Computed values

Task: estimate the r2SCAN meta-GGA result for apatite-type V₃Ba₅O₁₂F (remark: without LO-TO splitting).
Answer: maximum zone-center phonon frequency (no LO-TO splitting) 885 cm^-1

Task: estimate the r2SCAN + SOC result for n-type carriers in Ti₇ZrBa₈O₂₄ (No. 107).
Answer: max. power factor/τ (T = 300 K) 7.0 ×10¹⁰ W/(m K² s), max. power factor/τ (T = 600 K) 14 ×10¹⁰ W/(m K² s) and max. power factor/τ (T = 900 K) 21 ×10¹⁰ W/(m K² s)

Q: What does r2SCAN meta-GGA give for SnNb₃P₆O₂₄ (No. 146) (remark: has imaginary modes)?
A: The maximum imaginary frequency in the phonon spectrum (given as negative) is -50 cm^-1.

Q: What does r2SCAN meta-GGA give for Be3N2 (Ia-3)?
A: The d_NN(Be–N) is 1.70 angstrom.

Task: estimate the r2SCAN meta-GGA result for CdHg₂MgS₄ (No. 121).
Answer: RMS displacement per Cartesian direction of Mg atoms at 0 K 6.1 pm, RMS displacement per Cartesian direction of Mg atoms at 300 K 12.5 pm, RMS displacement per Cartesian direction of S atoms at 0 K 5.4 pm, RMS displacement per Cartesian direction of S atoms at 300 K 12.6 pm, RMS displacement per Cartesian direction of Cd atoms at 0 K 4.8 pm and RMS displacement per Cartesian direction of Cd atoms at 300 K 14.1 pm

Task: estimate the r2SCAN meta-GGA result for ThRh2 (P63/mmc).
Answer: plasma frequency 2.5 eV, root-mean-square Fermi velocity 0.42 ×10⁶ m/s, electron–phonon coupling-weighted log-average phonon energy ħω_log 8.8 meV, Allen–Dynes root-mean-square phonon frequency ω_2 11 meV, Eliashberg function moment 2∫ω α²F(ω) dω 32 meV² and energy below which phonons contribute 50% of the EPC constant λ 9.2 meV

Q: What does r2SCAN+rVV10 give for MgHo₂Se₄ spinel?
A: The root-mean-square displacement of Ho along one axis at 298 K is 0.103 angstrom, the root-mean-square displacement of Mg along one axis at 298 K is 0.110 angstrom and the root-mean-square displacement of Se along one axis at 298 K is 0.103 angstrom.

Q: What does r2SCAN + SOC give for p-type carriers in AlGaP₂ (No. 160)?
A: The max. power factor/τ (T = 300 K) is 17 ×10¹⁰ W/(m K² s), the max. power factor/τ (T = 600 K) is 50 ×10¹⁰ W/(m K² s) and the max. power factor/τ (T = 900 K) is 87 ×10¹⁰ W/(m K² s).

Task: estimate the r2SCAN meta-GGA result for CuLi₂O₂ (No. 71) (at 300 K).
Answer: a-axis lattice thermal conductivity of a single 100 nm grain 26 W/mK, single-grain lattice thermal conductivity κ_l (b axis, 100 nm grain) 10 W/mK and grain-interior phonon thermal conductivity parallel to c at 100 nm grain size 11 W/mK

Q: What does HSE06 + SOC give for PdNi₃TiZr₂As₄ (No. 6)?
A: The Seebeck coefficient α without doping (third most conductive axis, T = 300 K) is 3 μV/K, the Seebeck coefficient α without doping (third most conductive axis, T = 600 K) is -13 μV/K and the Seebeck coefficient α without doping (third most conductive axis, T = 900 K) is -35 μV/K.

Q: What does r2SCAN meta-GGA give for MgSrH₄ (No. 36)?
A: The elastic stiffness constant C11 is 98.6 GPa, the elastic stiffness constant C12 is 18.7 GPa, the elastic stiffness constant C13 is 39.4 GPa, the elastic stiffness constant C22 is 63.5 GPa, the elastic stiffness constant C23 is 20.0 GPa and the elastic stiffness constant C33 is 60.7 GPa.

Task: estimate the HSE06 + SOC result for p-type carriers in BeZnTe₂ (No. 31).
Answer: highest power factor normalised by the relaxation time at 300 K with a Seebeck coefficient of magnitude no less than 100 microvolts per K 2.6 ×10¹⁰ W/(m K² s) and highest power factor normalised by the relaxation time at 600 K with a Seebeck coefficient of magnitude no less than 100 microvolts per K 12 ×10¹⁰ W/(m K² s)

Q: What does r2SCAN meta-GGA give for wurtzite-stannite CdCu₂GeS₄ (at 300 K)?
A: The κ_lat is 4.4 W/mK, the lattice thermal conductivity without isotope scattering is 4.4 W/mK, the polycrystalline lattice thermal conductivity (100 nm grain size) is 2.0 W/mK, the lattice heat diffusivity is 2.3 mm²/s, the isochoric heat capacity per unit volume is 1.90 MJ/(m³ K) and the heat-capacity-weighted mean anharmonic linewidth relative to frequency (%) is 2.7.

Task: estimate the r2SCAN+rVV10 result for CsEuCl3 (Pm-3m).
Answer: mean atomic volume 34.8 A^3/atom

Task: estimate the HSE06 + SOC result for Ni₄Ti₂ZrAs₄ (No. 6).
Answer: electrical conductivity per relaxation time σ/τ of the undoped material in its most conductive direction at 300 K 31 ×10¹⁸ per Ω m s, electrical conductivity per relaxation time σ/τ of the undoped material in its most conductive direction at 600 K 36 ×10¹⁸ per Ω m s, electrical conductivity per relaxation time σ/τ of the undoped material in its most conductive direction at 900 K 42 ×10¹⁸ per Ω m s, undoped σ/τ along the second-best conducting axis at 300 K 24 ×10¹⁸ per Ω m s, undoped σ/τ along the second-best conducting axis at 600 K 26 ×10¹⁸ per Ω m s and undoped σ/τ along the second-best conducting axis at 900 K 28 ×10¹⁸ per Ω m s

Task: estimate the r2SCAN+rVV10 and r2SCAN result for Ag₂Y₂Te₃S (No. 8).
Answer: frequency of the most intense IR-active phonon 268 cm^-1, intensity of the strongest infrared line 624 km/mol, sum of IR intensities 2764 km/mol and frequency of the highest polar LO mode 299 cm^-1

Q: What does r2SCAN meta-GGA give for Ba2RhTaO6 (P63/mmc) (at 300 K)?
A: The phononic part of the thermal conductivity for heat flow along the crystallographic a axis is 5.0 W/mK, the κ_lat (b axis) is 5.0 W/mK and the lattice thermal conductivity along the c axis is 4.5 W/mK.

Task: estimate the r2SCAN meta-GGA result for Rh₅Ca₂B₄ (No. 69) (remark: without LO-TO splitting).
Answer: maximum zone-center phonon frequency (no LO-TO splitting) 724 cm^-1

Task: estimate the HSE06 hybrid DFT result for rhombohedral Ca3SiO5 (R3m).
Answer: electronic part of the relative permittivity (ε_el) 2.90, refractive index 1.70, birefringence magnitude 0.003, sub-gap reflectivity R 0.067 and α_el 11.3 Å³ per formula unit
Experiment gives it a refractive index of 1.722 (hexagonal, at 589 nm, in the basal plane) and a size of the birefringence of 0.006 (hatrurite, at 589 nm, approximate value, natural mineral).

Q: What does r2SCAN + SOC give for n-type carriers in InMgSm (No. 189) (remark: The undoped crystal's own electrons and holes change the coefficient by 10 μV/K or more up to 10²¹ per cm³ at 300 K, up to 10²¹ at 600 K and up to 10²¹ at 900 K, and the second set's often at heavier doping and lower temperature too. Those values hang on the overlap, and on giving electrons and holes the same relaxation time. r2SCAN can close a real gap. In the DFT code and without spin-orbit coupling, HSE06 gives these bands no gap)?
A: The Seebeck coefficient α for a doping density of 1e+18/cm³ at 600 K is -26 μV/K, the Seebeck coefficient α for a doping density of 1e+19/cm³ at 600 K is -26 μV/K, the Seebeck coefficient α for a doping density of 1e+20/cm³ at 600 K is -28 μV/K and the Seebeck coefficient α for a doping density of 1e+21/cm³ at 600 K is -40 μV/K.

Q: What does r2SCAN+U give for NiLaTeO₆ (No. 5) (at 600 K)?
A: The phonon frequency below which 50% of the heat is carried for a grain size of 100 nm is 73 cm^-1 and the phonon frequency below which 90% of the heat is carried for a grain size of 100 nm is 286 cm^-1.

Task: estimate the r2SCAN+U result for Cr₄CoMgO₈ (No. 216) (at 300 K).
Answer: median heat-carrier MFP 250 nm, median speed of heat-carrying phonons 4.1 km/s and median phonon scattering time for heat-carrying modes 50 ps

Task: estimate the r2SCAN meta-GGA result for AgB4O6F (C2).
Answer: barrier height for polarisation switching, upper bound 506 meV/atom, potential-well depth of the polar phase (upper limit) 115 meV/atom and nonpolar reference energy per atom above the polar state 115 meV/atom

Task: estimate the r2SCAN + SOC result for BaSrMgP2 (Cmc21).
Answer: undoped electrical conductivity over relaxation time at 900 K 0.0019 ×10¹⁸ per Ω m s